Simulation summary

## TaRhCoZn in #119
rev-vdW-DF2 results
remark: doubtful: it includes the strain energy of another functional's geometry
formation energy from the elements: -0.39 eV atom⁻¹

## RaSr2S3 in #164, (10-10) surface, 11.3 Å thick
r2SCAN+SOC results
remark: doubtful: it includes the strain energy of another functional's geometry
surface energy γ: 1.13 J/m²

## ordered Pb5MgTe2.5Se3S0.5 in #107
HSE06 results
volume: 30.3 A^3/atom

## ScTaO4 in #10, nanosheet, 2L
PBEsol results
valence band maximum below the vacuum level: 8.16 eV

## FeCo4Ga5 in #123
PET-OMat-S (machine-learned potential) results
elastic modulus C44: 101.6 GPa
ν_H: 0.326
isotropic aggregate V_P: 5.456 km/s
shear sound speed (polycrystalline): 2.773 km/s
Debye characteristic temperature from elastic data: 404.2 K

## FeCo2F6 in #162, Co-site Al, sublattice concentration 1/6
OFR2 results
net magnetic moment of the simulation cell (spin only): 1.793 μB
maximum local spin moment: 3.615 μB

## SrIn2I4 in C2/m, (100) surface, 12.2 Å film
HSE12 results
electron affinity χ: 2.90 eV

## La3Pd in #63, (110) surface, 3.7 Å thick
HSE06 results
remark: doubtful: it includes the strain energy of another functional's geometry
surface energy γ: 0.86 J/m²

## Rh5Cu in #123
SevenNet-0 (machine-learned potential) results
volume: 14.0 A^3/atom

## Co4InO8 in #216, Co-site Ir, sublattice concentration 1/8
vdW-DF-C09 results
DOS within ~0.4 eV of E_F: 0.849 states/eV per atom
degree of spin polarisation around E_F: -22.91 %
net magnetic moment of the simulation cell (spin only): 1.798 μB
maximum local spin moment: 0.258 μB

## CaNi3Sb2 in #12
r²SCAN results
unit-cell parameter a: 15.92 Å
length of lattice vector b: 4.209 Å
c-axis lattice parameter: 7.439 Å
calculated density: 6.827 g/cc
average distance from each atom to its closest neighbor: 2.562 Å
β angle of the conventional unit cell: 116.2 deg

## Mn6ZnGeN2 in #123, neutral Zn-on-Ge antisite, 40-atom simulation cell, with respect to the elemental phases
SevenNet-0 (machine-learned potential) results
defect formation enthalpy ΔH_f: 0.70 eV

## Nb4NiInC2 in #187
r²SCAN results
DOS within ~0.4 eV of E_F: 0.475 states/eV per atom

## ordered In0.2Ga0.8P in #160, neutral P vacancy (site 5 of 5), 30-atom simulation cell, with respect to the elemental phases
BLYP+D3(BJ) results
remark: doubtful: it includes the strain energy of another functional's geometry
defect formation enthalpy ΔH_f: 2.98 eV

## Al6N2P3As in #8, Al-site Zn (site 6 of 6), sublattice concentration 1/18
r²SCAN results
theoretical widest DOS gap near the Fermi level E_F: 0.719 eV
theoretical energy gap between occupied and unoccupied states: 0.000 eV

## Fr2CrSe2 in Ibam, In substituting for Cr, 1 in 6
mBEEF results
DOS within ~0.4 eV of E_F: 0.274 states/eV per atom
degree of spin polarisation around E_F: 99.58 %
net magnetic moment of the simulation cell (spin only): 21 μB
maximum local spin moment: 4.009 μB

## Ru2Co3Al5 in P4/mmm, (110) surface, 8.2 Å film
PBEsol results
DOS within ~0.2 eV of E_F: 0.885 states/eV per atom

## vacancy-ordered double perovskite Cs2TeBr6 in #225, (111) surface, 6.3 Å thick
PBEsol results
valence band maximum below the vacuum level: 5.96 eV

## Ba3SeF3 in #148, Se-site Te, sublattice concentration 1/4
CAM-B3LYP results
theoretical energy gap between occupied and unoccupied states: 3.236 eV

## CaWO4 in #141, W-site Ta, sublattice concentration 1/6
CAM-B3LYP results
theoretical widest DOS gap near the Fermi level E_F: 5.388 eV
theoretical energy gap between occupied and unoccupied states: 3.426 eV
net magnetic moment of the simulation cell (spin only): 1 μB
maximum local spin moment: 0.261 μB

## Pd3Zn2O8 in #12, neutral Zn-on-Pd antisite (site 1 of 2), 26-atom simulation cell, with respect to the elemental phases
PBEsol results
defect formation enthalpy ΔH_f: -0.22 eV

## AlB2P2As in #36, neutral P vacancy (next to 2 B), 72-atom simulation cell, with respect to the elemental phases
SCAN+rVV10 results
remark: doubtful: it includes the strain energy of another functional's geometry
defect formation enthalpy ΔH_f: 2.91 eV

## In3GaAl2P6 in Pm, neutral Al-on-P antisite (site 3 of 6), 24-atom cell, from the pure elements
PBEsol results
defect formation enthalpy ΔH_f: 3.26 eV

## TiMnFe4 in #216, neutral Ti vacancy, 24-atom supercell
TM results
remark: doubtful
DOS within ~0.4 eV of E_F: 0.981 states/eV per atom
degree of spin polarisation around E_F: 12.36 %
net magnetic moment of the simulation cell (spin only): 39.61 μB
maximum local spin moment: 3.325 μB

## In2AlSb3 in #44, (010) surface, 6.8 Å thick
HSE06 results
valence band maximum below the vacuum level: 5.02 eV

## Pd6Cu2Ge in #189
HSE06 results
DOS within ~0.2 eV of E_F: 0.271 states/eV per atom

## Hf2ZrCoCu2Al3 in #38, (010) surface, 22.3 Å thick
PET-OMat-S (machine-learned potential) results
surface energy γ: 1.85 J/m²

## orthorhombic RuB2, Ru-site Pt, sublattice concentration 1/8
MACE-MPA-0 (machine-learned potential) results
ΔE_sub: 1.18 eV

## Nb2Ni7 in #12, (001) surface, 11.7 Å thick
r2SCAN+rVV10 results
work function φ: 5.20 eV

## V8Ir in #139, (110) surface, 18.8 Å thick
r2SCAN+SOC results
remark: doubtful: it includes the strain energy of another functional's geometry
surface energy γ: 3.04 J/m²

## ZrSi2C3 in Pmm2, neutral Zr interstitial, 24-atom cell
r2SCAN+rVV10+SOC results
theoretical energy gap between occupied and unoccupied states: 0.000 eV

## GeTiO4 in #47
HSE06 results
formation energy from the elements: -2.48 eV atom⁻¹